Simulation summary

* Hf2MnCo3 in P63/mmc: DFT-LDA (remark: not the ground state) net spin moment 0.00 μ_B/atom